First-principles data

| Crystal | Symmetry | System | Method | Result | experimental value |
|---|---|---|---|---|---|
| CaMnB4 | Cmmm | - | DFT-r2SCAN | compression modulus 168 GPa | - |
| Pb3Cd2O8 | P63mc | temperature: 900, bands: hse06, carriers: electrons, doping: 19 | AMSET without the carriers' screening of phonons (r2SCAN's bands fitted to HSE06's, with spin-orbit coupling) | AMSET thermopower at n = 10¹⁹ cm⁻³ and T = 900 K -238 uV/K; peak n-type thermoelectric power factor S²σ at 900 K from AMSET 3.5 μW/(cm K²); AMSET-calculated best-axis power factor (PF) at 900 K, maximized over electron concentration 3.8 μW/(cm K²); best-to-worst-axis S²σ ratio at 900 K from AMSET, at the electron concentration that maximizes the best-axis S²σ 1.3; zT_max (n-type, 900 K, assumed κ_lat) 0.24 | - |
| FeCo2Ni3Pt3 | Pmmm | - | DFT-r2SCAN | maximum local magnetic moment 3.45 μ_B; net magnetization 1.14 T; absolute DOS spin polarization at EF 55 %; min(E_non-FM) − EFM 11 meV per magnetic atom | - |
| In3Se2S2 | C2/m | - | DFT-r2SCAN | 300 K resistivity of 8-nm-wide square nanowires from r2SCAN, corrected for spin-orbit interaction where applicable 83.5 micro-ohm cm; Drude relaxation time at 300 K (r2SCAN, with any spin-orbit correction) 5.2 fs; r2SCAN Ziman electron-phonon resistivity at 77 K, SOC-corrected where applicable 15.64 micro-ohm cm; plasma energy ħω_p (r2SCAN) 3.38 eV; phonon-limited TCR at 300 K (r2SCAN, including any SOC correction) 0.351 % per K; ρ_max/ρ_min over directions (r2SCAN, SOC-corrected where applicable) 4.68 | - |
| wurtzite AlP | P63mc | - | DFT-HSE06 | calculated energy gap 2.67 eV | AlP (F-43m): band gap = 2.45 eV (300 K, indirect) |
| TlSr6Ag3Te14 | P63/mcm | (10-12) face | r2SCAN+rVV10 | E_vac − E_VBM 4.58 eV | - |
| Li2CdPO3N | Pmn21 | - | a calculation of effective masses (r2SCAN on HSE06's structure, without spin-orbit coupling) | DOS effective mass of electrons mde 0.43 m0; hole DOS mass 15.79 m0; avg. mh* 7.39 m0; minimum CB to CB+1 separation ΔE_min around the CBM 1.57 eV; lightest principal electron mass 0.40 m0; maximum directional electron effective mass 0.54 m0 | - |
| Hg3W4Mo2Se12 | C2/m | temperature: 600, bands: hse06, carriers: electrons, doping: 19 | phonons at Γ and the response to a field (r2SCAN+rVV10) | static dielectric constant εs (AMSET input) 13.9; effective polar optical phonon energy 23 meV | - |
| Ca12Se3F20 | C2/m | - | DFT-HSE06 | calculated energy gap 1.28 eV | - |
| Ba4ZnGa12Ge4P6 | I-43m | (110) face | DFT-r2SCAN | surface formation energy 0.79 J/m^2 | - |
| Mg2SiB6 | P6/mmm | - | DFT-r2SCAN | volumetric mass density 2.87 g/cc; formation energy with respect to competing phases 220 meV per atom; atomisation energy per atom 4.97 eV/atom; D(EF) 0.14 per eV per atom | - |
| cubic cadmium peroxide | Pa-3 | (100) face | DFT-PBEsol | surface formation energy 0.60 J/m^2 | - |
| tungsten monoboride | P-6m2 | - | r2SCAN, harmonic | softest optical mode frequency at the Γ point (r2SCAN, negative for an unstable mode) 406 1/cm; max. phonon frequency at q = 0 (r2SCAN, without NAC) 609 1/cm; minimum r2SCAN phonon frequency at cell-doubling zone-boundary points (negative if imaginary) 100 1/cm; r2SCAN imaginary soft-mode frequency (most negative value, 0 if none) -31 1/cm; highest phonon frequency calculated with r2SCAN 710 1/cm | - |
| PtPSCl | Pc | - | r2SCAN with the gap of HSE06, with independent particles | film extinction coefficient at 248 nm 1.41; thin-film refractive index (n) at λ = 248 nm 2.66 | - |
| Pa2PbC | P4/nmm | - | DFT-r2SCAN | net magnetization 0.00 μB per atom | - |
| HfW3O8 | P3m1 | temperature: 300 | DFT-r2SCAN | c-axis lattice thermal conductivity at 300 K from the Boltzmann transport equation with r2SCAN 11.72 W/(m·K) | - |